Ga3O3(PO4) (R3m) by r²SCAN -> nearest neighbours (P–O) 1.52 Å, nearest neighbours (Ga–O) 1.86 Å